Simulation summary

- rock-salt ZnO [Fm-3m], +1.5% uniaxial strain along [001]: r²SCAN strain energy per atom 0.899 meV/atom, stress along the uniaxial loading direction (positive for tension) 1.933 GPa
- ordered Mg0.75Zn0.25Te [No. 166]: GGA-PBEsol mean atomic volume 25.0 Å³/atom
- CsKNaLuF6 [I-4]: SevenNet-0+D3(BJ) (machine-learned potential) mean atomic volume 17.3 Å³/atom
- W2TiSi2C5 [No. 160]: optB86b-vdW density of states N(E) averaged over approximately E_F ± 0.2 eV 0.367 states/eV per atom
- NbRu2Al [No. 225], +1.5% uniaxial strain along [111]: HSE (remark: doubtful) theoretical bandgap energy 0.23 eV
- MgTlBiCl6 [No. 149], +1.2% biaxial strain in the (11-20) plane: r2SCAN+rVV10+SOC strain energy per atom 0.479 meV/atom, average in-plane stress (tensile positive) 0.217 GPa
- HfLu2Au [P4/mmm]: HISS (remark: without LO-TO splitting) maximum zone-center phonon frequency (no LO-TO splitting) 109 cm-1
- Pb3Si4Ge7 [No. 160]: r²SCAN (remark: metallic, and in good metals electrons carry most of the heat; the lattice part leaves out scattering by electrons, so may be too high) softest optical mode frequency at q = 0 (negative if unstable) 23.73 cm-1, isotropic average of the lattice thermal conductivity tensor at room temperature 8.157 W/(m·K), κ_ph(300 K) perpendicular to the c axis 10.67 W/(m·K), isotopically pure lattice thermal conductivity κ_pure at room temperature, averaged over x, y and z 8.884 W/(m·K)